| Compound | Symmetry | Method | Result |
|---|---|---|---|
| C4CuN4Ni | Cmcm, no. 63 | r²SCAN+rVV10 | 300 K effective density of valence-band states NV 1.4e+21 per cm³; separation of the two highest valence bands in the VBM spin channel 0.00 eV |
| Mg-V-Rh compound MgVRh2 | P4/mmm, no. 123 | r²SCAN+SOC | magnetic anisotropy energy density 0.17 MJ/m³; magnetocrystalline anisotropy energy 0.058 meV per magnetic atom |
| yttrium nickel indium germanide (Y4Ni2InGe4) | C2/m, no. 12 | r2SCAN meta-GGA | unscreened free-electron (Drude) plasma energy 2.52 eV; smallest principal value of unscreened ħω_p 2.07 eV; lowest plasmon energy ħω_pl 15.09 eV; opaque-surface solar absorptance α_sol 49 %; daylight transmission at 10 nm thickness 24 %; spectral width of the hyperbolic regime 0.00 eV |
| B2 BeTi | - | r2SCAN meta-GGA | interband imaginary permittivity ε″ at 0.5 eV 44; interband imaginary permittivity ε″ at 0.75 eV 37; interband imaginary permittivity ε″ at 1 eV 30; interband imaginary permittivity ε″ at 1.25 eV 25; interband imaginary permittivity ε″ at 1.5 eV 25; interband imaginary permittivity ε″ at 2 eV 30 |